When ZnO (zinc oxide) (space group P6$_3$mc, #186) (hexagonal wurtzite, tensile loading parallel to [10$\bar{1}$1], cell otherwise free to deform) is calculated with r2SCAN, the separation of the zinc–oxygen neighbours most extended by the load at 0% applied tensile strain is 1.973 Å, the separation of the zinc–oxygen neighbours most extended by the load at 1% applied tensile strain is 1.975 Å, the separation of the zinc–oxygen neighbours most extended by the load at 2.5% applied tensile strain is 1.978 Å, the separation of the zinc–oxygen neighbours most extended by the load at 5% applied tensile strain is 1.986 Å, the separation of the zinc–oxygen neighbours most extended by the load at 7.5% applied tensile strain is 1.999 Å and the separation of the zinc–oxygen neighbours most extended by the load at 10% applied tensile strain is 2.015 Å.